With DFT-HSE06, we obtain for the (11-20) surface of MgZnS2 (space group P3m1) (3.9 Å film) an ionization potential of 7.23 eV.